Calculated properties

We ran optB88-vdW//rev-vdW-DF2 on cyclo[C(CCH₃)CCCHCH]* → cyclo[C(CCH₂)CCCHCH]* + H* on Ni/Si-terminated NiSi(111) (remark: not checked against measurements) and found that its reaction energy (each species adsorbed separately) is 0.01 eV.

We ran rev-vdW-DF2//r2SCAN+rVV10 on the reaction O-Ru(C5H5)* + HCOOH → O-Ru(O2CH)* + CpH (co-reactant's ligand exchange; following O-H* + RuCp2 → O-Ru(C5H5)* + CpH; the grafted Ru is bonded to one O and one OH of the surface) on α-cristobalite SiO₂(101) surface with a single-silanol density of 4.9 nm⁻² (lateral cell area of 1.63 nm²) (remark: not checked against measurements; other bonds change too) and found that its reaction energy (from the separated reactants to the separated products) is 1.96 eV.

We ran optB88-vdW//rev-vdW-DF2 on the reaction CH2OH* → CHOH* + H* on Si-terminated tetragonal MoSi2(112) (remark: not checked against measurements; the surface itself rearranges) and found that its reaction energy (each species adsorbed separately) is 0.21 eV.

When the decomposition of surface-bound CH₃C(O)CC(CH₃)O to surface-bound CH₃C(O)CC(CH₂)O and hydrogen adatom on Ir(211) is calculated with RPBE//rev-vdW-DF2 (remark: not checked against measurements), the reaction energy (each species adsorbed separately) is 0.61 eV.

When SiCl₂I₂* ⟶ SiClI₂* + Cl* at the Si-terminated (011) facet of PtSi (lattice constants b < a < c) is calculated with r2SCAN+rVV10//rev-vdW-DF2 (remark: not checked against measurements; a pose with a barely broken bond is lower; a bond is so stretched that an adsorbate may be little more than its pieces), the reaction energy (each species adsorbed separately) is -2.09 eV.

When the reaction CoO(Cp)* → Co(Cp)* + O* on Co(0001) is calculated with rev-vdW-DF2 (remark: this method puts whole depositions too far uphill), the reaction energy (each species adsorbed separately) is 0.03 eV.

When the reaction CHCC* → CCC* + H* on Si-terminated TaSi2(10-12) is calculated with optB88-vdW//rev-vdW-DF2 (remark: not checked against measurements; the surface itself rearranges), the reaction energy (each species adsorbed separately) is 0.32 eV.

We ran rev-vdW-DF2 on the decomposition of surface-bound NH₂NH to surface-bound NH₂N and hydrogen adatom on Rh(111) (remark: not checked against measurements) and found that its reaction energy (each species adsorbed separately) is -0.04 eV.

We ran optB88-vdW//rev-vdW-DF2 on the decomposition of surface-bound Mo(OH) to surface-bound MoO and hydrogen adatom on Mo(111) (remark: this method puts whole depositions too far uphill) and found that its reaction energy (each species adsorbed separately) is -0.50 eV.

We ran rev-vdW-DF2 on the reaction H2* → 2 H* on Al/Sc-terminated Al3Sc(111) precovered with 13.8 Al per nm² (lateral cell area: 1.16 nm²) (remark: not checked against measurements) and found that its reaction energy (each species adsorbed separately) is 0.16 eV.

We ran r2SCAN+rVV10//rev-vdW-DF2 on the reaction CH2NH2* → CH2* + NH2* on Al/Rh-terminated RhAl(110) (remark: not checked against measurements) and found that its reaction energy (each species adsorbed separately) is 0.07 eV.

When the reaction Co(iPr-dad)* → Co(CH3CH(CH3)NCHCHNC(CH3)CH3)* + H* on Al/Co-terminated CoAl(110) (iPr-dad: 1,4-diisopropyl-1,4-diazabutadiene) is calculated with optB88-vdW//rev-vdW-DF2 (remark: this method puts whole depositions too far uphill), the reaction energy (each species adsorbed separately) is -0.30 eV.

We ran RPBE//rev-vdW-DF2 on SiH₂N(CH₃)₂* → N(CH₃)₂* + SiH₂* on the Si-terminated TiSi(210) surface (b < c < a) (remark: not checked against measurements) and found that its reaction energy (each species adsorbed separately) is 0.43 eV.

When the reaction Ru(C6H6)(chd) → Ru(C6H6)* + chd (Ru(C6H6)(chd) = (benzene)(1,3-cyclohexadiene)ruthenium) on Si(100)-(2×1), with one H on each dimer atom (1.18 nm² cell) is calculated with r2SCAN+rVV10 (remark: not checked against measurements), the reaction energy (from the separated reactants to the separated products) is 0.23 eV.

We ran RPBE//rev-vdW-DF2 on surface decomposition of SiBr₃I* to SiBr₂I* + Br* on the Si termination of Mo₃Si(110) (remark: not checked against measurements) and found that its reaction energy (each species adsorbed separately) is -1.39 eV.

We ran optB88-vdW//r2SCAN+rVV10 on the reaction N-H* + Hf(NMe2)4 → N-Hf(NMe2)3* + HNMe2 (Hf(NMe2)4 = tetrakis(dimethylamido)hafnium) on AlN(0001) surface terminated by NH₂ on three quarters of the top Al and by NH₃ on the remaining quarter (slab cell with a surface area of 1.00 nm²) (remark: not checked against measurements; includes a surface proton's move; the gaseous product is hardly bound there; the polar slab has an unscreened field) and found that its reaction energy (from the separated reactants to the adsorbed products) is -0.25 eV.

When the reaction O-H* + O-Si(OEt)3* → (O)2Si(OEt)2* + EtOH (later ligand exchange; following O-H* + Si(OEt)4 → O-Si(OEt)3* + EtOH; the grafted Si is bonded to one O of the surface) on (0001)-oriented α-Al₂O₃ with a hydroxylated surface, 15.3 bridge-bonded OH per nm² (lateral cell area of 1.37 nm²) is calculated with RPBE//r2SCAN+rVV10 (remark: not checked against measurements), the reaction energy (to the separated products) is 0.23 eV, the reaction energy (to the separated products, at the best site found) is 0.17 eV, the reaction energy (to the adsorbed products, before desorption) is 0.24 eV and the desorption energy of the gaseous product is -0.02 eV.

We ran rev-vdW-DF2 on conversion of surface-bound cyclo[CH(O)CH₂CHCHCHCH] to cyclo[CCHCH₂CH(O)CHCH] by O adatoms, with OH* as co-product, on Ru(101̄5) (remark: not checked against measurements) and found that its reaction energy (each species adsorbed separately) is 0.51 eV.

We ran r2SCAN+rVV10//rev-vdW-DF2 on the reaction Al(CH3)2Cl* → Al(CH3)2* + Cl* on Ni(111) (remark: this method puts whole depositions too far uphill; a bond is so stretched that an adsorbate may be little more than its pieces; a pose with a barely broken bond is lower) and found that its reaction energy (each species adsorbed separately) is -0.17 eV.

When the reaction H* + H* → H2(g) (recombinative desorption) at the two atoms of one dimer (Ge-H and Ge-H) on otherwise clean Si(001)-2×1, with its top three layers of Ge (lateral cell area of 2.36 nm²) is calculated with r2SCAN+rVV10 (remark: not checked against measurements; other bonds change too; the surface rearranged as it relaxed), the reaction energy (to the separated products) is 1.20 eV, the reaction energy (to the adsorbed products, before desorption) is 1.13 eV and the desorption energy of the gaseous product is 0.07 eV.

We ran optB88-vdW//rev-vdW-DF2 on the reaction Al(CH3)2Cl2* → Al(CH3)Cl2* + CH3* on Al-terminated RuAl(100) (remark: this method puts whole depositions too far uphill) and found that its reaction energy (each species adsorbed separately) is -0.29 eV.

We ran rev-vdW-DF2 on the reaction Ti(NH2)CpCl3* → TiCp(NH)Cl3* + H* on N/Ti-terminated TiN(100) (remark: this method puts whole depositions too far uphill) and found that its reaction energy (each species adsorbed separately) is 0.71 eV.

When the reaction O-H* + Hf(NMe2)4 → O-Hf(NMe2)3* + HNMe2 (Hf(NMe2)4 = tetrakis(dimethylamido)hafnium) at a full inhibitor layer of butylphosphonic acid (bound by BuPO3H2 + OH* → PC4H10O3* + H2O; 3.4 per nm²), less one molecule per cell, on amorphous TiO₂ with 4.1 OH/nm² (slab cell with a surface area of 1.46 nm²) is calculated with r2SCAN+rVV10 (remark: not checked against measurements; one patch of a glass that a learned potential made; the reference layer relaxed to a lower form; the separated products may be too high), the reaction energy (from the separated reactants to the separated products) is 0.86 eV.

When the reaction O-H* + Ru(EtCp)2 → O-Ru(EtCp)* + EtCpH (Ru(EtCp)2 = bis(ethylcyclopentadienyl)ruthenium) at a full inhibitor layer of aniline (bound by aniline + OH* → C6H6N* + H2O; 3.6 per nm²) on wurtzite-type CoO(0001) surface with a bridging OH coverage of 5.7 nm⁻² (model of the native oxide of Co) (slab cell with a surface area of 1.40 nm²) is calculated with r2SCAN+rVV10 (remark: not checked against measurements; other bonds change too), the reaction energy (from the separated reactants to the adsorbed products) is 1.27 eV and the reaction energy (from the separated reactants to the separated products) is 1.42 eV.